Crystal  System  Theory  Remark  Result
amorphous oxide with a metal composition of In:Ga:Zn = 1:1:2  Ga atom (bonded to 4 O; 3.14 Å from the defect) at an O vacancy (charge +2; the missing O was bonded to 1 Ga and 2 Zn; nearest metals Zn at 1.9 Å, Zn at 2.1 Å, Ga at 2.6 Å, Ga at 3.1 Å and Zn at 3.2 Å)  LAK on r²SCAN geometries  such values missed their lab check; a learned potential made the glass  ⁷¹Ga NMR quadrupolar coupling parameter C_Q 16.1 MHz
F-for-O substitution in a metal-insulator-metal structure (W(001) electrodes, orthorhombic Hf0.5Zr0.5O2)  distance to the outermost electrode plane 2.1 Å, interface 1, neighbours: 2 Hf, 1 W, sheet density 7.5×10¹³ cm⁻²  LAK  one site in one model; only its sign was checked against measurements  shift of the metal/oxide barrier for electrons (positive toward higher effective work function) -0.07 eV
H2O2-mediated Si–O bond scission in the SiO2 model cluster Si(OH)2F-OSi(OH)3 in water without cleavage of the etchant's O–O bond  explicit solvation by 3 further H2O, 1 mol dm⁻³ etchant, by an associative mechanism  r²SCAN-D4/SMD//B3LYP-D4  this method missed its lab check  Gibbs free energy of association of the separated reactants into the reactant complex at 25 °C 2.7 kJ mol⁻¹; relative Gibbs energy of TS1 (Si-O bond forming and H transfer, 25 °C, separated reactants taken as zero) 32.2 kJ mol⁻¹; ΔG of the first intermediate (adduct) vs. separated reactants at 25 °C 32.9 kJ mol⁻¹; TS2 free energy referenced to the free reactants (H-transfer step, T = 25 °C) 57.1 kJ mol⁻¹; Gibbs free energy change from the separated reactants to the second intermediate, an adduct, at 25 °C 61.0 kJ mol⁻¹; relative Gibbs energy of TS3 (Si-O scission, 25 °C, separated reactants = 0) 69.8 kJ mol⁻¹
β-Si3N4(0001) (6.0 NH2/nm², 6.0 NH/nm²)  F atom (in C2F3O2, which has no bond to the surface; bonded to C; one of 3 alike) of reacted CF3COOH (split into C2F3O2 (with no bond to the surface) and H (on N)), 0.67 nm⁻² coverage  r²SCAN+rVV10  other products may be lower  F-C bond distance 1.34 angstrom; vertical offset Δz from the highest non-H atom of the pre-adsorption surface 3.0 angstrom